crystal & theory & energy relative to the initial configuration [eV] \\
\hline
Si: silicon with 1 B, 1 N and 2 H added, and 1 Si removed, structure 90db29 & PBEsol & -3.09 \\